First-principles data

## gas-phase reaction ZnCl(OiPr) → Zn(OiPr) + Cl
ωB97M-V//PBE0-D3(BJ) results
bond dissociation enthalpy at 298 K: 440.5 kJ/mol
Gibbs free energy of reaction at 298 K and 1 bar: 401 kJ/mol
Gibbs free energy of reaction at 500 K and 1 bar: 373 kJ/mol
Gibbs free energy of reaction at 700 K and 1 bar: 345 kJ/mol

## gaseous OsI3⁺, triplet, cation of: osmium triiodide
r²SCAN-D4//ωB97X-D3(BJ) results
remark: the singlet is spin-contaminated, so the true gap is probably about twice this
electronic energy difference (singlet minus triplet): 0.27 eV

## a single Mo adatom at a close-packed step, with Ru in every second site of its edge, of Mo(110)
transition-state theory on r²SCAN+rVV10 results
remark: this method missed its lab check on barriers; the slab's magnetism may be an artefact; the added element's arrangement is assumed; the prefactor is assumed, and may be tenfold off
frequency per pathway of exchange descent at the step edge at 25 °C: 3000 s⁻¹
frequency per pathway of exchange descent at the step edge at 100 °C: 180000 s⁻¹
frequency per pathway of exchange descent at the step edge at 250 °C: 1.9e+07 s⁻¹
frequency per pathway of exchange descent at the step edge at 400 °C: 2.6e+08 s⁻¹

## gaseous ZnEtI⁻, doublet, anion of: ethyliodozinc
ωB97X-D3(BJ) results
ZPE: 1.743 eV

## dissociation of adsorbed CH₃CH(CH₃)OH into adsorbed CH₃C(CH₃)OH and H on F-precovered Ir(111) (11.6 F atoms per nm²), 1.03 nm² cell
harmonic transition-state theory on rev-vdW-DF2 results
remark: this method missed its lab check on clean surfaces' barriers; the barrier may be too low, as DFT didn't follow the whole path; any barrier to entering the layer is left out; may be too fast, as any rise to the separated fragments isn't counted
log10 γ (reaction probability per gas-phase collision with the surface, no blocking by the layer, 300 °C): 0.0

## 3C-SiC (F-43m) at a substitutional Sb doping level of 7.6×10²⁰/cm³ (1.56% of C sites), periodic array of neutral dopants, at the undoped r2SCAN lattice, no spin-orbit coupling
HSE06 on r²SCAN geometries results
remark: not checked against measurements
impurity scattering potential for electrons (rms matrix element times cell volume) at q = 1.44 Å⁻¹ and 0.00 eV from the conduction band edge: 140 eV Å³

## amorphous indium gallium zinc oxide with an atomic ratio of In:Ga:Zn = 3:1:1, O atom (bonded to 3 In; 3.52 Å from the defect) at an O vacancy (charge 0; the missing O was bonded to 3 In and 1 Ga; nearest metals In at 2.1 Å, In at 2.1 Å, Ga at 2.2 Å, In at 2.4 Å and In at 2.6 Å)
HSE06 on r²SCAN geometries results
remark: such values missed their lab check; a learned potential made the glass; it may ionize in a larger cell
nuclear quadrupole coupling constant C_Q of ¹⁷O: 5.27 MHz

## (110)-oriented silicon terminated with one hydrogen per topmost surface atom, reaction Si-H* + SnCl4 → Si-SnCl3* + HCl, 1.25 nm² cell
rev-vdW-DF2//r²SCAN+rVV10 results
remark: r2SCAN+rVV10 missed its lab check on barriers
activation energy from the adsorbed state: 1.70 eV
energy of the transition state with respect to the separated reactants: 1.36 eV

## ScF3(100) at its sixfold site, reaction Sc* + 3 F* + 2 Sn(acac)2(g) → Sc vacancy + ScF(acac)2(g) + 2 SnF(acac)(g) at a top Sc atom (originally bonded to 6 F), 1.62 nm² cell
r²SCAN+rVV10 results
remark: this method missed its lab check on which materials etch; includes a rearrangement of the surface; the vacancy's form may be peculiar to r2SCAN+rVV10
overall reaction energy, normalized per atom removed: 2.92 eV

## silanol-terminated SiO₂ (α-cristobalite, (101) face) with 4.9 single ≡Si–OH sites per nm², C atom (in C4H9AlO; bonded to 3 H and C; one of 2 alike) of the adsorbed product of the step O-AlMe(OiPr)* + H → O-AlMe(OCMe2)* + H2 (earlier: AlMe2(OiPr) monomer binds at O-H and loses Me as CH4), coverage 0.61 per nm²
HSE06 ΔSCF on r²SCAN+rVV10 geometries results
remark: its lab check passed, but had no case like this; the product may have lower forms
C 1s XPS binding energy referred to the vacuum level of the surface before adsorption and calibrated to a single measured peak: 289.98 eV

## amorphous InGaZnO₄ generated with a cooling rate of 3 K/ps, Zn atom (bonded to 5 O; 2.36 Å from the defect) at an O vacancy holding one H (charge +1; as H on metal; the missing O was bonded to 1 In, 1 Ga and 1 Zn; nearest metals In at 1.7 Å, Ga at 2.1 Å, Zn at 2.2 Å, Zn at 2.8 Å and Ga at 3.0 Å)
DFT-r2SCAN results
remark: not checked against measurements; a learned potential made the glass; without the cell's charged background, about 0.2 eV higher per unit of positive charge; with the core hole its sign may differ
ΔEB(Zn 1s, initial state) with respect to the pristine-film Zn average: 0.22 eV
initial-state zinc 1s core-electron binding energy minus that of the same atom without the defect: 0.04 eV

## HfSiO₄ (hafnium orthosilicate) (space group I4₁/amd), complex formed by a F atom occupying an O lattice site and a B atom occupying a Si lattice site, charge 0, Cs symmetry
HSE06 at r²SCAN's lattice results
interatomic distance d_B–O from the defect B, averaged over 3 adjacent O atoms: 1.392 Å
shortest F–Hf bond length at the defect: 2.078 Å

## clean Ru(0001), N atom (in C6H18N3Si; bonded to 2 C and Si) of reacted SiH(NMe2)3 (split into C6H18N3Si (on Ru) and H (on Ru)), coverage 0.99 per nm²
r²SCAN ΔSCF on r²SCAN+rVV10 geometries results
remark: not checked against measurements; other products may be lower
initial-state part of the N 1s shift (relative to N bonded to 2 C and Si in gaseous SiH(NMe2)3, after adding the adsorbate-free surface's work function): 1.57 eV

## gaseous MoO(OMe)2, name: dimethoxooxomolybdenum
CCSD(T)//ωB97X-D3(BJ) results
remark: not checked against measurements; a ground state's spin is unsure
vertical ionization potential: 7.26 eV
adiabatic ionisation potential (AIP): 7.19 eV
EA_v: 0.30 eV
adiabatic electron affinity Eea: 1.02 eV

## SiCl₄ on Si-terminated TaSi₂(101̄2)
r²SCAN+rVV10//rev-vdW-DF2 results
remark: the same calculation in rev-vdW-DF2 missed its lab check
adsorption energy E_ads (negative = bound): -0.42 eV
formation energy relative to HCl(g), SiH₄(g) and H₂(g): -3.75 eV

## the gas-phase dissociation Al(CH2Ph)Cl2 → Al(CH2Ph)Cl + Cl
r²SCAN-D4//ωB97X-D3(BJ) results
remark: not checked against measurements
dissociation energy at 0 K: 4.98 eV

## the gas-phase dissociation GeF2(OH)⁻ → GeF2⁻ + OH
ωB97M-V//ωB97X-D3(BJ) results
remark: not checked against measurements
ΔE_diss(0 K): 4.50 eV

## amorphous gallium-zinc oxide (5:1 Ga:Zn), Ga atom (bonded to 4 O; 3.49 Å from the defect) at an O vacancy holding one H (charge -1; as H on metal; the missing O was bonded to 3 Ga; nearest metals Ga at 1.6 Å, Ga at 1.8 Å, Ga at 2.1 Å, Ga at 3.4 Å and Ga at 3.4 Å)
DFT-r2SCAN results
remark: such values missed their lab check; a learned potential made the glass; metals trap two of the electrons, and in HSE06 such forms are almost never as stable as charge +1
NQCC C_Q for Ga-71: 21.1 MHz
quadrupolar asymmetry parameter ηQ: 0.20

## N atom adsorbed on the clean Rh(111) surface, coverage 1.01 per nm²
RPBE results
remark: the same calculation in r2SCAN+rVV10 missed its lab check
adsorption energy (negative if bound): -5.19 eV
ΔE_ads relative to ½ N₂(g): -0.12 eV

## appearance of O⁺ from gaseous PbOF under electron impact (co-products: PbF + 2 e⁻)
r²SCAN-D4//ωB97X-D3(BJ) results
remark: not checked against measurements
reaction threshold energy from thermochemistry at 0 K: 16.58 eV

## an adlayer of Cp on Al-terminated γ-TiAl(110), 1.83 nm² cell
r²SCAN+rVV10//rev-vdW-DF2 results
remark: not checked against measurements; the slab's lower magnetic state isn't used
mean formation energy per adsorbate at 3.8 per nm², against CH₄(g) and H₂(g): 6.33 eV
mean formation energy per adsorbate at 4.4 per nm², against CH₄(g) and H₂(g): 6.36 eV

## amorphous MoO₃ with 4.1 OH/nm² (model of the native oxide on Mo), reaction C6H6N* + H* → aniline at a full inhibitor layer of aniline (bound by aniline + OH* → C6H6N* + H2O; 2.7 per nm²), 1.46 nm² cell
rev-vdW-DF2//r²SCAN+rVV10 results
remark: r2SCAN+rVV10 missed its lab check on layers' densities and losses; from a constrained structure, not a true saddle; one patch of a glass that a learned potential made
reaction barrier: 0.60 eV

## MgO (magnesia), N interstitial defect
DFT-r2SCAN results
Q_Bader(N), q = +3: 0.28 e
Q_Bader(N), q = +1: -0.34 e
Q_Bader(N), q = 0: -0.83 e
Q_Bader(N), q = -1: -1.40 e

## the gas-phase addition OsO4 + BH3 → OsH(O)3(BH2O)
ωB97M-V//ωB97X-D3(BJ) results
remark: not checked against measurements
enthalpy of reaction at 298 K: -76.1 kJ/mol
free enthalpy of reaction ΔrG at 100 °C and 1 bar: -29.8 kJ/mol
free enthalpy of reaction ΔrG at 200 °C and 1 bar: -17.1 kJ/mol
free enthalpy of reaction ΔrG at 300 °C and 1 bar: -4.5 kJ/mol
free enthalpy of reaction ΔrG at 400 °C and 1 bar: 7.9 kJ/mol